DFT results

crystal  system  theory  zero-point vibrational energy (ZPVE) [eV]  smallest harmonic wavenumber [cm⁻¹]  highest harmonic vibrational frequency [cm⁻¹]
gaseous TaF5⁺  doublet, cation of: tantalum pentafluoride  ωB97X-D3(BJ)  0.277  67  805
gaseous Y(OH)2⁺  singlet, cation of: dihydroxoyttrium  ωB97X-D3(BJ)  0.707  138  3939